DD-PBE0 run on O vacancy capturing one H in amorphous In-Ga-O (In:Ga = 1:2) (remark: a learned potential made the glass; not checked against measurements; leaves out levels buried in the valence band; some of its traps are shallow in r2SCAN, and may ionise in a larger cell) finished: SD over sites of the filled KS defect level, q = -1 = 0.30 eV
ωB97M(2)//PBE0-D3(BJ) run on gas-phase reaction Hf(OMe)3(OSiMe3) → Hf(OMe)3 + OSiMe3 (remark: not checked against measurements) finished: BDE at 298 K = 569.7 kJ mol⁻¹
r²SCAN+rVV10 run on amorphous SiO2 with 4.1 OH per nm², reaction O-[C6H15Si]* + Ru(EtCp)2 → O-Ru(EtCp)* + [C6H15Si]EtCp (Ru(EtCp)2 = bis(ethylcyclopentadienyl)ruthenium) at a full inhibitor layer of butyl(dimethylamino)dimethylsilane (bound by SiMe2(nBu)(NMe2) + H* → SiC6H15* + C2H7N; 2.1 per nm²), less one molecule per cell,, 1.45 nm² cell (remark: not checked against measurements; a higher saddle may lie on the way; from a constrained structure, not a true saddle; one patch of a glass that a learned potential made; the slab has a lower form) finished: transition-state energy referenced to the reactants at infinite separation = 3.06 eV, energy barrier with respect to the adsorbed state = 4.18 eV
rev-vdW-DF2//r²SCAN+rVV10 run on O2/r-SnO2(110) (clean), adsorbed as the whole molecule, 0.78 per square nanometre (remark: not checked against measurements; depends on the slab's thickness) finished: binding energy to the surface (negative if bound) = -0.23 eV
ωB97M-V//r²SCAN+rVV10 run on (100) surface of HfF4 with one extra HfF4 unit, reaction Hf* + F* + CH4(g) → Hf(CH3)* + HF(g) at the added Hf atom (originally bonded to 6 F), in-plane supercell area: 1.52 nm2 (remark: not checked against measurements) finished: energy of reaction for ligand uptake = 2.30 eV
r²SCAN with semicore states run on amorphous InGaZnO_x (In/Ga/Zn molar ratio 4/1/1), O atom (bonded to 2 In and 1 Ga at 1.86 to 2.13 Å), melt-quench model no. 1, without defects (remark: such values missed their lab check; a learned potential made the glass) finished: ¹⁷O NMR quadrupolar coupling parameter C_Q = 3.37 MHz
PBE0-D3(BJ)//ωB97X-D3(BJ) run on H atom loss from gaseous CoHCl2 to form CoCl2 (remark: not checked against measurements) finished: BDE at 0 K = 1.14 eV
rev-vdW-DF2 on r²SCAN+rVV10 geometries run on non-crystalline TiO2, one Ar atom, min.-energy site, 1 cell, d(center–nearest atom) = 1.79 Å in pristine glass, min. contact d(Ar···O) = 2.58 Å (remark: not checked against measurements; a learned potential made the glass; bonds of the glass change) finished: dissolution energy (referenced to the free gas, negative if favorable) = 1.04 eV
a collision-limit estimate on ωB97M-V//PBE0-D3(BJ) run on gas-phase reaction [ZnMe(NEtMe)]2 → 2 ZnMe(NEtMe) (remark: not checked against measurements) finished: log10(k∞,max/s⁻¹) at 200 °C = 5.6, log10(k∞,max/s⁻¹) at 300 °C = 8.1, log10(k∞,max/s⁻¹) at 400 °C = 9.8
LAK on r²SCAN geometries run on amorphous InGaZnO_x (In/Ga/Zn molar ratio 5/1/6), O atom (bonded to 1 In and 3 Zn; 3.68 Å from the defect) at an O vacancy (charge +2; the missing O was bonded to 3 In; nearest metals In at 2.3 Å, In at 2.5 Å, In at 3.0 Å, In at 3.2 Å and In at 3.3 Å) (remark: such values missed their lab check; a learned potential made the glass; includes a lasting rearrangement of the glass) finished: ¹⁷O NMR quadrupolar coupling parameter C_Q = -1.39 MHz
harmonic transition-state theory on r²SCAN+rVV10//rev-vdW-DF2 run on CH2C(CH2)CHO(ads) → CH2C(CH2)CO(ads) + H(ads) on the Ru(0001) surface (remark: the same calculation in rev-vdW-DF2 missed its lab check on barriers) finished: log10(k_1/s⁻¹), forward step, T = 200 °C = 11.5, log10(k_1/s⁻¹), forward step, T = 300 °C = 11.8, log10(k_1/s⁻¹), forward step, T = 400 °C = 12.0, log10 of the backward rate constant in site⁻¹ s⁻¹ at 300 °C and unit coverages = 8.4
r²SCAN+rVV10 run on wurtzite-structure GaN with 16.7% of its cation sites occupied by Gd, (0001)-oriented film at +3% biaxial strain, single Ga40Gd8N48 special quasirandom structure, monodomain finished: clamped-ion e33 = -0.74 C/m², piezoelectric tensor component e33, internal-displacement contribution = 2.46 C/m², clamped-ion elastic constant C33 = 360 GPa
scalar-relativistic LDA run on isolated system of one neutral arsenic atom and one neutral mercury atom, head-on approach along the lowest potential curve found, at the stated c.m. energy (remark: not checked against measurements) finished: r_min(E = 1000 eV) = 0.689 Å, r_min(E = 3000 eV) = 0.507 Å
r²SCAN + T-matrix and Boltzmann transport run on indium gallium zinc oxide (space group R3m, #160), substitutional erbium on the gallium site (Er_Ga), ordered model, q = 0, defect density 1e20 cm⁻³, orientational average (remark: this method missed its lab check; the real, disordered material conducts heat much less well) finished: lattice contribution to the thermal conductivity at 200 K = 32.5 W/m-K, lattice contribution to the thermal conductivity at 400 K = 14.7 W/m-K, lattice contribution to the thermal conductivity at 600 K = 9.71 W/m-K
HSE06 (partly with r²SCAN force constants) + T-matrix and Boltzmann transport run on β-Si3N4 (space group P63/m), Be on Si's site, charge -2, no free-carrier scattering, 1e20 defects/cm³, 300 K, relaxation-time approximation (remark: the same calculation in r2SCAN missed its lab check on dopants that give free carriers; the defect's scattering is probably a little low; the change in the bonds probably reaches beyond the atoms calculated; this method makes the pure crystal's conductivity far too high) finished: phonon frequency f_50 at 50% of the accumulated κ_ph = 4.3 THz, cutoff phonon mean free path for 50% accumulation of κ_lat = 320 nm
optB86b-vdW on r²SCAN geometries run on nickel monosilicide (space group Pnma, #62), platinum at an interstitial site (Pt_i) (remark: not checked against measurements; it pushes an atom of Ni off its site) finished: E_sol(Pt) vs. bulk Pt = 0.49 eV
PBEsol on r²SCAN+rVV10 geometries run on polar o-phase (Pca21) HfO2 (001) film with 2 layers of metal ions and vacuum on both sides, polar c axis, 2 H2O adsorbed on each surface per 26 Å² cell, surfaces labeled by the as-cut polarization (remark: not checked against measurements) finished: energy of the parent bulk crystal relative to the bulk monoclinic (P21/c) phase = 60.0 meV per cation
r²SCAN+rVV10 run on organosilicate glass (SiCOH) with CH3/Si = 1/3 (Si30C10O55H30 model), reaction Si-O + HCl → Si-Cl + H-O of one molecule with one Si-O bond, one representative site, d(Si–O) = 1.63 Å, ∠Si–O–Si = 144°, attacked Si bound to 3 O + 1 C, leaving O to 2 Si (remark: this method missed its lab check on reaction energies; the glass is a bond-switching model) finished: Gibbs free energy of reaction at 25 °C with each gas at 1 bar = 1.65 eV, Gibbs free energy of reaction at 400 °C with each gas at 1 bar = 2.21 eV, Gibbs free energy of reaction at 900 °C with each gas at 1 bar = 2.93 eV
transition-state theory with Eckart tunneling on ωB97M-V//ωB97X-D3(BJ) run on gas-phase protolysis MoH2Cp2 + CH3OH → MoH2(CH3O)Cp + CpH (remark: this method missed its lab check on rates) finished: log10 of the ratio of reaction rate to collision rate at 100 °C in the high-pressure limit = -29.3, log10 of the ratio of reaction rate to collision rate at 200 °C in the high-pressure limit = -24.3, log10 of the ratio of reaction rate to collision rate at 300 °C in the high-pressure limit = -21.0, log10 of the ratio of reaction rate to collision rate at 400 °C in the high-pressure limit = -18.6
r²SCAN-D4//PBE0-D3(BJ) run on the gas-phase reaction Si(NMe2)3(OiPr) → Si(NMe2)2(OiPr) + NMe2 (remark: not checked against measurements) finished: BDE at 298 K = 379.6 kJ mol⁻¹
r²SCAN-D4//ωB97X-D3(BJ) run on gaseous Si(SiH3)F, name: fluoro(silyl)silicon (remark: this method's mean absolute error is over its lab check's limit) finished: vertical ionization potential = 8.42 eV
rev-vdW-DF2//r²SCAN+rVV10 run on adsorbed AlCl3 on a bare β-Ga2O3 (010) surface, coverage 0.73 per nm², reacted: split into AlCl2 (on Ga and O) and Cl (on Ga), 1 Al-Cl bond opened (remark: not checked against measurements; counts from the monomer, though the vapour can be largely dimers; the surface is metastable, as it has a lower form; other products may be lower) finished: reactive adsorption energy from the gas (negative if exothermic) = -4.20 eV
PBE0-D3(BJ)//ωB97X-D3(BJ) run on the gas-phase dissociation CuCl(PF3) → Cu(PF3) + Cl (remark: not checked against measurements) finished: BDE at 0 K = 4.90 eV
optB88-vdW//rev-vdW-DF2 run on the reaction N2H4* → 2 NH2* on Mo(110) precovered with 2.7 CH2CHCH2 per nm², 1.12 nm² cell (remark: the same calculation in rev-vdW-DF2 missed its lab check on clean surfaces' barriers; any barrier to entering the layer is left out) finished: E_TS − E(gas-phase reactant) = -1.04 eV